Relaxed structures from a DFT study of ClF3 adsorbed on bare GaN(10-10)

They can include metastable forms and reference structures, such as a clean host or a free molecule. Learned potentials proposed many of the starting structures, and made any amorphous part.

A slab (ClF3Ga48N48), relaxed in r2SCAN+rVV10 with the first 48 atoms held:
100
Lattice="10.8451 0 0 -4.9375 9.0948 0 0 0 30" pbc="T T F"
N 8.517 0.959 5
N 0.464 2.475 5
N 3.256 3.991 5
N 6.048 5.507 5
N -2.005 7.022 5
N 0.787 8.538 5
Ga 1.319 0.9 5.248
Ga 4.111 2.416 5.248
Ga 6.903 3.932 5.249
Ga -1.15 5.448 5.248
Ga 1.642 6.963 5.248
Ga 4.434 8.479 5.248
Ga 6.825 0.746 5.797
Ga -1.228 2.262 5.797
Ga 1.564 3.777 5.797
Ga 4.356 5.293 5.797
Ga -3.697 6.809 5.797
Ga -0.904 8.325 5.797
N 3.105 0.939 5.881
N 5.897 2.455 5.882
N -2.155 3.97 5.882
N 0.637 5.486 5.881
N 3.429 7.002 5.881
N -4.624 8.518 5.881
N 7.118 0.207 7.729
N -0.935 1.723 7.729
N 1.857 3.238 7.729
N 4.649 4.754 7.729
N -3.404 6.27 7.729
N -0.612 7.786 7.729
Ga -0.011 0.02 7.779
Ga 2.781 1.536 7.779
Ga 5.574 3.052 7.779
Ga -2.48 4.567 7.779
Ga 0.313 6.083 7.779
Ga 3.105 7.599 7.779
N 1.699 0.199 8.649
Ga 8.215 1.515 8.622
N 4.491 1.715 8.649
Ga 0.163 3.03 8.622
N 7.283 3.232 8.65
Ga 2.955 4.546 8.622
N -0.769 4.747 8.649
Ga 5.747 6.062 8.622
N 2.023 6.262 8.649
Ga -2.306 7.577 8.622
N 4.815 7.778 8.649
Ga 0.486 9.093 8.622
Ga 1.375 0.752 10.495
N 8.508 0.953 10.479
Ga 4.194 2.276 10.495
N 0.458 2.475 10.48
Ga 6.992 3.811 10.498
N 3.259 3.986 10.471
Ga -1.075 5.31 10.507
N 6.054 5.519 10.475
Ga 1.711 6.834 10.494
N -1.989 7.032 10.488
Ga 4.505 8.335 10.5
N 0.774 8.539 10.482
Ga 6.8 0.752 11.385
N 3.095 0.942 11.352
Ga 9.591 2.285 11.362
N 5.899 2.476 11.354
Ga 1.558 3.81 11.358
N -2.164 3.997 11.394
Ga 4.346 5.311 11.361
N 0.636 5.522 11.401
Ga -3.685 6.835 11.392
N 3.403 7.012 11.394
Ga -0.901 8.328 11.45
N 6.202 8.532 11.379
N 7.129 0.159 13.232
Ga 2.754 1.488 13.239
N 1.866 3.209 13.199
N 4.663 4.739 13.213
N -3.378 6.254 13.241
N 9.918 1.671 13.259
Ga 5.62 3.054 13.26
Ga -2.465 4.546 13.342
Ga 0.266 6.05 13.28
Ga 3.167 7.591 13.268
N -0.584 7.78 13.309
Ga 5.904 9.049 13.303
N 4.51 1.669 13.82
Ga 8.13 1.604 13.922
Ga 0.105 3.137 13.873
Ga 5.702 6.174 13.901
N 1.72 0.141 13.987
N 7.291 3.204 14.076
Ga 2.993 4.469 14.127
N -0.751 4.71 14.076
N 2.05 6.191 14.083
N 4.819 7.75 14.112
Ga 5.418 0.058 14.196
Ga -2.315 7.598 14.225
F 3.271 3.886 15.756
Cl 1.766 6.657 15.76
F 5.855 0.262 15.897
F -2.165 6.989 15.864

A slab (ClF3Ga48N48), relaxed in r2SCAN+rVV10 with the first 48 atoms held:
100
Lattice="10.8451 0 0 -4.9375 9.0948 0 0 0 30" pbc="T T F"
N 8.517 0.959 5
N 0.464 2.475 5
N 3.256 3.991 5
N 6.048 5.507 5
N -2.005 7.022 5
N 0.787 8.538 5
Ga 1.319 0.9 5.248
Ga 4.111 2.416 5.248
Ga 6.903 3.932 5.249
Ga -1.15 5.448 5.248
Ga 1.642 6.963 5.248
Ga 4.434 8.479 5.248
Ga 6.825 0.746 5.797
Ga -1.228 2.262 5.797
Ga 1.564 3.777 5.797
Ga 4.356 5.293 5.797
Ga -3.697 6.809 5.797
Ga -0.904 8.325 5.797
N 3.105 0.939 5.881
N 5.897 2.455 5.882
N -2.155 3.97 5.882
N 0.637 5.486 5.881
N 3.429 7.002 5.881
N -4.624 8.518 5.881
N 7.118 0.207 7.729
N -0.935 1.723 7.729
N 1.857 3.238 7.729
N 4.649 4.754 7.729
N -3.404 6.27 7.729
N -0.612 7.786 7.729
Ga -0.011 0.02 7.779
Ga 2.781 1.536 7.779
Ga 5.574 3.052 7.779
Ga -2.48 4.567 7.779
Ga 0.313 6.083 7.779
Ga 3.105 7.599 7.779
N 1.699 0.199 8.649
Ga 8.215 1.515 8.622
N 4.491 1.715 8.649
Ga 0.163 3.03 8.622
N 7.283 3.232 8.65
Ga 2.955 4.546 8.622
N -0.769 4.747 8.649
Ga 5.747 6.062 8.622
N 2.023 6.262 8.649
Ga -2.306 7.577 8.622
N 4.815 7.778 8.649
Ga 0.486 9.093 8.622
Ga 1.391 0.767 10.505
N 8.516 0.961 10.474
Ga 4.18 2.281 10.49
N 0.468 2.481 10.484
Ga 6.977 3.789 10.502
N 3.254 3.992 10.48
Ga -1.087 5.303 10.493
N 6.035 5.502 10.489
Ga 1.715 6.828 10.498
N -2.01 7.022 10.472
Ga 4.525 8.356 10.503
N 0.796 8.544 10.472
Ga 6.825 0.764 11.403
N 3.105 0.972 11.398
Ga 9.601 2.272 11.39
N 5.873 2.466 11.387
Ga 1.565 3.797 11.398
N 8.674 3.986 11.378
Ga 4.326 5.303 11.396
N 0.622 5.496 11.356
Ga 7.13 6.838 11.358
N 3.423 7.024 11.371
Ga -0.908 8.354 11.351
N -4.629 8.546 11.398
N 7.134 0.218 13.236
N -0.924 1.701 13.236
Ga 5.625 3.034 13.248
N -0.617 7.761 13.182
Ga 0.012 0.011 13.347
Ga 2.748 1.484 13.276
N 1.896 3.217 13.273
Ga -2.445 4.515 13.298
N 4.642 4.697 13.264
Ga 0.272 6.048 13.257
N -3.378 6.226 13.252
Ga 3.147 7.64 13.283
N 2.041 6.232 13.804
Ga 0.108 3.13 13.913
Ga 5.684 6.143 13.89
Ga -2.363 7.702 13.891
N 7.303 3.189 14.015
N 4.845 7.735 14.04
N 1.715 0.184 14.12
N 4.534 1.64 14.08
N -0.753 4.724 14.083
Ga 0.531 9.001 14.127
Ga 8.207 1.551 14.199
Ga 2.917 4.61 14.187
F 0.631 8.33 15.742
F 8.64 1.034 15.819
Cl 4.325 2.123 15.763
F 2.954 4.577 15.947

A slab (ClF3Ga48N48), relaxed in r2SCAN+rVV10 with the first 48 atoms held:
100
Lattice="10.8451 0 0 -4.9375 9.0948 0 0 0 30" pbc="T T F"
N 8.517 0.959 5
N 0.464 2.475 5
N 3.256 3.991 5
N 6.048 5.507 5
N -2.005 7.022 5
N 0.787 8.538 5
Ga 1.319 0.9 5.248
Ga 4.111 2.416 5.248
Ga 6.903 3.932 5.249
Ga -1.15 5.448 5.248
Ga 1.642 6.963 5.248
Ga 4.434 8.479 5.248
Ga 6.825 0.746 5.797
Ga -1.228 2.262 5.797
Ga 1.564 3.777 5.797
Ga 4.356 5.293 5.797
Ga -3.697 6.809 5.797
Ga -0.904 8.325 5.797
N 3.105 0.939 5.881
N 5.897 2.455 5.882
N -2.155 3.97 5.882
N 0.637 5.486 5.881
N 3.429 7.002 5.881
N -4.624 8.518 5.881
N 7.118 0.207 7.729
N -0.935 1.723 7.729
N 1.857 3.238 7.729
N 4.649 4.754 7.729
N -3.404 6.27 7.729
N -0.612 7.786 7.729
Ga -0.011 0.02 7.779
Ga 2.781 1.536 7.779
Ga 5.574 3.052 7.779
Ga -2.48 4.567 7.779
Ga 0.313 6.083 7.779
Ga 3.105 7.599 7.779
N 1.699 0.199 8.649
Ga 8.215 1.515 8.622
N 4.491 1.715 8.649
Ga 0.163 3.03 8.622
N 7.283 3.232 8.65
Ga 2.955 4.546 8.622
N -0.769 4.747 8.649
Ga 5.747 6.062 8.622
N 2.023 6.262 8.649
Ga -2.306 7.577 8.622
N 4.815 7.778 8.649
Ga 0.486 9.093 8.622
Ga 1.388 0.757 10.509
N 8.522 0.955 10.479
Ga 4.19 2.272 10.504
N 0.474 2.485 10.496
Ga 6.981 3.794 10.502
N 3.256 3.987 10.471
Ga -1.081 5.304 10.495
N 6.052 5.513 10.47
Ga 1.713 6.835 10.489
N -1.995 7.028 10.489
Ga 4.51 8.338 10.509
N 0.785 8.537 10.474
Ga 4.343 5.307 11.347
Ga 6.801 0.776 11.356
N 3.08 0.972 11.39
Ga -1.241 2.293 11.357
N 5.891 2.478 11.373
Ga 1.582 3.8 11.391
N -2.166 3.997 11.394
N 0.642 5.508 11.387
Ga -3.712 6.839 11.356
N 3.39 7.009 11.429
Ga -0.914 8.38 11.375
N 6.197 8.538 11.409
N 7.134 0.177 13.209
N 4.686 4.739 13.162
Ga 0.209 6.037 13.2
Ga 2.811 1.493 13.324
N -0.905 1.696 13.262
Ga 5.6 3.004 13.297
N 1.896 3.249 13.294
Ga 8.366 4.527 13.326
N -3.39 6.245 13.256
Ga 3.193 7.646 13.278
N -0.582 7.782 13.251
Ga -4.925 9.076 13.35
Ga 8.141 1.641 13.88
Ga 0.104 3.173 13.906
Ga 5.67 6.165 13.903
Ga -2.37 7.719 13.884
Ga 5.388 0.129 14.097
N 1.704 0.195 14.124
N 4.49 1.73 14.085
N 7.286 3.215 14.104
N -0.78 4.747 14.108
Ga 3.115 4.422 14.179
N 1.944 6.197 14.21
N 4.818 7.754 14.161
F 1.103 8.585 15.711
F 3.816 4.56 15.796
Cl 1.487 6.389 15.767
F 1.303 4.748 16.294

A slab (ClF3Ga48N48, net moment 2 μB), relaxed in r2SCAN+rVV10 with the first 48 atoms held:
100
Lattice="10.8451 0 0 -4.9375 9.0948 0 0 0 30" pbc="T T F"
N 8.517 0.959 5
N 0.464 2.475 5
N 3.256 3.991 5
N 6.048 5.507 5
N -2.005 7.022 5
N 0.787 8.538 5
Ga 1.319 0.9 5.248
Ga 4.111 2.416 5.248
Ga 6.903 3.932 5.249
Ga -1.15 5.448 5.248
Ga 1.642 6.963 5.248
Ga 4.434 8.479 5.248
Ga 6.825 0.746 5.797
Ga -1.228 2.262 5.797
Ga 1.564 3.777 5.797
Ga 4.356 5.293 5.797
Ga -3.697 6.809 5.797
Ga -0.904 8.325 5.797
N 3.105 0.939 5.881
N 5.897 2.455 5.882
N -2.155 3.97 5.882
N 0.637 5.486 5.881
N 3.429 7.002 5.881
N -4.624 8.518 5.881
N 7.118 0.207 7.729
N -0.935 1.723 7.729
N 1.857 3.238 7.729
N 4.649 4.754 7.729
N -3.404 6.27 7.729
N -0.612 7.786 7.729
Ga -0.011 0.02 7.779
Ga 2.781 1.536 7.779
Ga 5.574 3.052 7.779
Ga -2.48 4.567 7.779
Ga 0.313 6.083 7.779
Ga 3.105 7.599 7.779
N 1.699 0.199 8.649
Ga 8.215 1.515 8.622
N 4.491 1.715 8.649
Ga 0.163 3.03 8.622
N 7.283 3.232 8.65
Ga 2.955 4.546 8.622
N -0.769 4.747 8.649
Ga 5.747 6.062 8.622
N 2.023 6.262 8.649
Ga -2.306 7.577 8.622
N 4.815 7.778 8.649
Ga 0.486 9.093 8.622
Ga 1.387 0.772 10.496
N 8.521 0.952 10.475
Ga 4.19 2.275 10.494
N 0.457 2.483 10.488
Ga 6.969 3.81 10.487
N 3.261 3.988 10.476
Ga -1.075 5.304 10.494
N 6.041 5.52 10.482
Ga 1.713 6.836 10.496
N -2.006 7.017 10.476
Ga 4.512 8.336 10.498
N 0.783 8.548 10.487
Ga 6.831 0.771 11.379
N 3.087 0.958 11.385
Ga 9.593 2.272 11.379
N 5.903 2.479 11.382
Ga 1.565 3.808 11.376
N 8.665 3.979 11.382
Ga 4.332 5.321 11.383
N 0.631 5.513 11.385
Ga -3.707 6.844 11.384
N 3.405 7.029 11.396
Ga -0.93 8.341 11.376
N -4.635 8.552 11.396
Ga 5.519 3.014 13.231
N 1.876 3.222 13.242
Ga -2.418 4.593 13.231
N 4.647 4.725 13.224
N -3.378 6.256 13.224
N -0.609 7.76 13.242
N 7.152 0.219 13.261
Ga 2.836 1.551 13.271
N 9.881 1.7 13.261
Ga 0.27 6.046 13.271
Ga 3.179 7.621 13.293
Ga 5.839 9.065 13.292
N 1.73 0.135 13.896
Ga 5.36 0.117 13.876
Ga 0.098 3.148 13.876
N 2.06 6.202 13.896
Ga 5.714 6.123 13.964
N 4.509 1.7 14.086
N 7.261 3.272 14.088
N -0.765 4.724 14.085
N 4.845 7.724 14.121
Ga 8.204 1.536 14.221
Ga 2.968 4.533 14.178
Ga -2.302 7.559 14.178
Cl 6.844 4.042 15.629
F 8.403 1.167 15.92
F 3.155 4.171 15.882
F -2.1 7.205 15.882

A slab (ClF3Ga48N48, net moment 2 μB), relaxed in r2SCAN+rVV10 with the first 48 atoms held:
100
Lattice="10.8451 0 0 -4.9375 9.0948 0 0 0 30" pbc="T T F"
N 8.517 0.959 5
N 0.464 2.475 5
N 3.256 3.991 5
N 6.048 5.507 5
N -2.005 7.022 5
N 0.787 8.538 5
Ga 1.319 0.9 5.248
Ga 4.111 2.416 5.248
Ga 6.903 3.932 5.249
Ga -1.15 5.448 5.248
Ga 1.642 6.963 5.248
Ga 4.434 8.479 5.248
Ga 6.825 0.746 5.797
Ga -1.228 2.262 5.797
Ga 1.564 3.777 5.797
Ga 4.356 5.293 5.797
Ga -3.697 6.809 5.797
Ga -0.904 8.325 5.797
N 3.105 0.939 5.881
N 5.897 2.455 5.882
N -2.155 3.97 5.882
N 0.637 5.486 5.881
N 3.429 7.002 5.881
N -4.624 8.518 5.881
N 7.118 0.207 7.729
N -0.935 1.723 7.729
N 1.857 3.238 7.729
N 4.649 4.754 7.729
N -3.404 6.27 7.729
N -0.612 7.786 7.729
Ga -0.011 0.02 7.779
Ga 2.781 1.536 7.779
Ga 5.574 3.052 7.779
Ga -2.48 4.567 7.779
Ga 0.313 6.083 7.779
Ga 3.105 7.599 7.779
N 1.699 0.199 8.649
Ga 8.215 1.515 8.622
N 4.491 1.715 8.649
Ga 0.163 3.03 8.622
N 7.283 3.232 8.65
Ga 2.955 4.546 8.622
N -0.769 4.747 8.649
Ga 5.747 6.062 8.622
N 2.023 6.262 8.649
Ga -2.306 7.577 8.622
N 4.815 7.778 8.649
Ga 0.486 9.093 8.622
Ga 1.38 0.759 10.486
N 8.509 0.953 10.484
Ga 4.194 2.279 10.49
N 0.459 2.476 10.48
Ga 6.985 3.804 10.5
N 3.258 3.988 10.473
Ga -1.08 5.311 10.504
N 6.051 5.516 10.478
Ga 1.711 6.84 10.489
N -1.993 7.032 10.488
Ga 4.504 8.337 10.499
N 0.776 8.543 10.483
Ga 1.551 3.821 11.348
Ga 6.795 0.761 11.385
N 3.089 0.95 11.369
Ga 9.587 2.296 11.354
N 5.885 2.478 11.382
N -2.17 3.999 11.397
Ga 4.34 5.317 11.361
N 0.634 5.526 11.39
Ga -3.688 6.833 11.384
N 3.404 7.018 11.395
Ga -0.904 8.337 11.432
N -4.635 8.541 11.396
N 7.121 0.168 13.243
Ga 2.749 1.547 13.195
N 1.848 3.23 13.201
N 4.66 4.755 13.218
N -3.383 6.259 13.24
N 9.91 1.69 13.261
Ga 5.644 3.098 13.266
Ga 8.374 4.548 13.344
Ga 0.274 6.054 13.263
Ga 3.16 7.602 13.267
N -0.579 7.784 13.296
Ga 5.841 9.062 13.283
N 4.513 1.68 13.817
N 1.731 0.121 13.905
Ga 8.114 1.631 13.917
Ga 0.079 3.175 13.866
Ga 5.694 6.192 13.902
N 7.29 3.228 14.119
Ga 2.983 4.495 14.127
N -0.762 4.747 14.092
N 2.054 6.199 14.076
N 4.809 7.764 14.135
Ga 5.426 0.031 14.205
Ga -2.28 7.543 14.199
F 3.266 3.838 15.732
Cl 1.75 6.704 15.748
F 5.701 0.304 15.924
F -2.232 7.156 15.905
